Calculated properties

When an O atom (bonded to 3 Ga; 3.84 Å from the defect) at an O vacancy (charge 0; the missing O was bonded to 2 Ga and 1 Zn; nearest metals Ga at 1.4 Å, Ga at 1.7 Å, Zn at 2.1 Å, Ga at 3.5 Å and Ga at 3.8 Å) in amorphous Ga-Zn oxide (Ga:Zn = 2:1) is calculated with r2SCAN meta-GGA (remark: not checked against measurements; a learned potential made the glass; with the core hole its sign may differ), the initial-state O 1s core-level binding energy shift relative to the O average in the defect-free film is 0.63 eV and the change in the atom's initial-state O 1s binding energy on introducing the defect is 0.00 eV.

We ran HSE06 on r²SCAN geometries on an O atom (bonded to 2 In and 1 Ga; 3.06 Å from the defect) at an O vacancy holding one H (charge +1; as H on metal; the missing O was bonded to 2 In and 1 Ga; nearest metals Ga at 1.7 Å, In at 2.2 Å, In at 2.3 Å, Ga at 3.0 Å and Zn at 3.1 Å) in low-density a-InGaZnO4 model with ρ = 4.75 g·cm⁻³ (remark: such values missed their lab check; a learned potential made the glass) and found that its electric quadrupole coupling constant C_Q of the O-17 nucleus is 5.63 MHz.

We ran transition-state theory on r²SCAN+rVV10 on the etch step (*O)2SiF2 + F(g) → (*O)SiF3 + *O• (F• breaking the Si-O back bond, from the Si side) on α-quartz SiO2(0001) carrying 9.7 F per nm² (1.44 nm² surface cell) (remark: this method missed its lab check on barriers; semilocal DFT tends to lower or remove radicals' barriers) and found that its log10 of the rate in s⁻¹ at which a free site reacts over the barrier with the gas at 1 Torr, 25 °C is 4.0, its log10 of the rate in s⁻¹ at which a free site reacts over the barrier with the gas at 1 Torr, 250 °C is 3.9, its log10 of the rate in s⁻¹ at which a free site reacts over the barrier with the gas at 1 Torr, 600 °C is 3.9, its log10 k_ads→TS (s⁻¹) at 25 °C, adsorbed state as reactant is 7.2, its log10 k_ads→TS (s⁻¹) at 250 °C, adsorbed state as reactant is 9.4 and its log10 k_ads→TS (s⁻¹) at 600 °C, adsorbed state as reactant is 10.6.

When a Ga atom (with a share of the trapped electrons; neighbours O at 1.88, 1.91 and 1.96 Å; nearest metal Zn at 2.36 Å; 3.47 Å from the defect) at interstitial H (charge -1; as a hydroxyl; nearest metals Zn at 2.2 Å, Ga at 2.6 Å, Ga at 2.7 Å, Ga at 2.8 Å and Ga at 2.9 Å) in amorphous gallium-zinc oxide (5:1 Ga:Zn) is calculated with LAK ΔSCF on r²SCAN geometries (remark: not checked against measurements; a learned potential made the glass; metals trap two of the electrons; includes a lasting rearrangement of the glass; without the cell's charged background, about 0.2 eV higher per unit of positive charge), the Ga 2p core-level binding energy shift relative to the Ga average in the defect-free film is -0.59 eV.

When the ligand transfer F* + SiCl3(CH3) → Cl* + SiFCl2(CH3), which hands Cl to a top Ga atom (originally bonded to 5 F) on GaF3(01-12) (5-fold-coordinated site) (2.01 nm² surface cell) is calculated with RPBE//r²SCAN+rVV10 (remark: not checked against measurements; the ligand ends on another atom), the energy change of reaction, separated reactants to products after desorption is -0.57 eV and the energy change on desorption of the gaseous product is -0.81 eV.

When a nearest-neighbor In_Ga–Be_Ga pair in monoclinic gallia (charge 0, spin 1/2, on the Ga site with 4 O at a mean 1.84 Å and the Ga site with 6 O at a mean 2.00 Å, about C1 symmetry, nucleus: Be with 4 O at 1.61 to 1.84 Å, part of the defect, 1.84 Å from the atom with the most spin) is calculated with PBEsol on HSE06 geometries, the isotropic part of the beryllium-9 hyperfine coupling tensor is 2.62 MHz, the dipolar hyperfine coupling constant T of ⁹Be (A∥ = a_iso + 2T) is -0.71 MHz, the CQ(⁹Be) is 0.83 MHz and the net unpaired spin inside the atomic Voronoi polyhedron is -0.007 electrons.

We ran rev-vdW-DF2 on r²SCAN+rVV10 geometries on the reaction Hf-N + H2 → Hf-H + H-N of one molecule with one Hf-N bond in a-Hf2Si2O5N2 (a single typical 2.41 Å bond between the attacked Hf (bound to 5 O, 3 N) and the leaving N (bound to 2 Si, 2 Hf, angles to the bond 90°, 97°, 129°)) (remark: barely checked against measurements; a learned potential made the glass; other bonds change too; probably about 0.2 eV too low, to judge by coupled cluster on molecules; the search is unsure in glasses with a metal; the attacked bond doesn't fully break; the product is barely a minimum) and found that its transition-state energy relative to the gas-phase molecule and pristine glass is 2.42 eV and its activation energy Ea from the lowest-energy pre-reaction state at the bond is 1.94 eV.

We ran r²SCAN+rVV10 on the reaction Si-N + H2 → Si-H + H-N of one molecule with one Si-N bond in amorphous Si4O5N2 (at one 1.73 Å bond picked as typical, with the attacked Si bonded to 2 O and 2 N, and the leaving N to 3 Si at angles of 131° and 131° to the bond, at the transition state) (remark: a learned potential made the glass; the attacked bond doesn't fully break; a higher saddle may lie on the way) and found that its Bader charge on Si at the site of attack is 3.16 e, its Bader charge on the leaving N atom is -2.07 e, its net atomic charge of the molecule's attacking H from Bader analysis is -0.63 e and its Bader effective charge of the H atom that undergoes transfer is 0.42 e.

When the reaction Ru(acac)2(CO)2* → Ru(acac)(CO)2* + acac* on Al-terminated RuAl(100) precovered with 1.9 CH3CH(CH2)CH3 per nm² (1.61 nm² cell, acac: acetylacetonate) is calculated with harmonic transition-state theory on RPBE//rev-vdW-DF2 (remark: may be too fast, as any rise to the separated fragments isn't counted), the lg(k_fwd/s⁻¹) at 200 °C is 13.0, the lg(k_fwd/s⁻¹) at 300 °C is 13.1 and the lg(k_fwd/s⁻¹) at 400 °C is 13.1.

We ran r2SCAN meta-GGA on cobalt aluminide (Pm-3m) (under uniaxial tension along [100], all other stress components relaxed) (remark: run without spin, though a magnetic state lies lower at the highest stress) and found that its elastic strain energy per atom under a tensile strain of 15% is 120.9 meV per atom, its elastic strain energy per atom under a tensile strain of 17.5% is 152.9 meV per atom, its elastic strain energy per atom under a tensile strain of 20% is 185.4 meV per atom, its elastic strain energy per atom under a tensile strain of 22.5% is 218.8 meV per atom and its elastic strain energy per atom under a tensile strain of 25% is 253.3 meV per atom.

When the removal of one surface atom as H2O(g) on fluorinated monoclinic HfO2(001) with 7.6 bridging fluorine atoms per nm², after adsorbing 1.9 HF molecules per nm² (1.05 nm² surface cell) is calculated with RPBE//r²SCAN+rVV10 (remark: not checked against measurements; an upper bound; the starting surface has a lower form), the ΔE_removal at the most favorable site found, with any ligands drawn from the surface is 1.07 eV.

When a lone Os ad-atom on Au(111) is calculated with RPBE (remark: the same calculation in r2SCAN+rVV10 missed its lab check on barriers), the adatom migration barrier for hopping in the most favourable direction is 0.092 eV and the adatom–surface atom exchange barrier, Eex is 0.309 eV.

When Bi on Si's site next to C on Si's site in diamond cubic Si (Fd-3m) (net spin 0 μB at charge +1 and 1 μB at charge 0) is calculated with HISS + one-dimensional multiphonon theory with HSE06 coupling (remark: from an extrapolated curve; near or past the s-wave limit, so it only shows fast capture; such values missed their lab check badly, and real capture can be far faster), the direct MPE electron capture cross section at room temperature (initial charge +1) is 3.5e-13 cm².

When the reaction Si-O + CH3OH → Si-OCH3 + H-O of one molecule with one Si-O bond in organosilicate glass (SiCOH) with CH3/Si = 1/3 (Si30C10O55H30 model) (single site chosen for low product energy, bond length: 1.63 Å, attacked Si coordination: 3 O + 1 C, leaving O coordination: 2 Si, bond angle at that O: 151°) is calculated with transition-state theory on r²SCAN+rVV10 (remark: not checked against measurements; the glass is a bond-switching model; no tunnelling or back reaction), the log10(A/s⁻¹) at 25 °C (ZPE term included in A) is 14.5, the log10 of the rate constant in s⁻¹ from the pre-reaction complex at 400 °C is 4.8, the decadic logarithm of the rate in s⁻¹, normalised per bond, with the dissolved molecules in equilibrium with 1 bar of gas at 400 °C is -3.1, the log10(A/s⁻¹) at 400 °C (ZPE term included in A) is 13.7, the log10 of the rate constant in s⁻¹ from the pre-reaction complex at 900 °C is 8.3 and the decadic logarithm of the rate in s⁻¹, normalised per bond, with the dissolved molecules in equilibrium with 1 bar of gas at 900 °C is 0.2.

When Y_Ge in hexagonal germanium oxide (net spin moment: 1 μB for charge 0, 0 μB for charge -1) is calculated with HSE06 hybrid DFT (remark: the same atoms are lower as another defect), the generalised configuration coordinate offset ΔQ between the 0 and -1 charge states is 8.63 amu^½ Å and the maximum displacement of any atom between the q = 0 and q = -1 geometries is 0.75 Å.

When one Kr atom in a-Nb2O5 (energetically preferred site in one glass model, centered 2.88 Å from the nearest atom of the unperturbed network, closest approach Kr–O at 2.97 Å) is calculated with r²SCAN+rVV10 (remark: not checked against measurements; a learned potential made the glass), the E(host + dissolved gas) − E(host) − E(free gas) is -0.11 eV and the ZPE correction to the solution energy is 0.01 eV.